DFT results

Within r2SCAN+rVV10, MoTe3S8 [R-3m] (remark: doubtful: the cell and its end members may not have kept one structure) is found to have an energy of mixing from TeS2 and MoS2 in the R-3m structure of 14.27 meV/atom.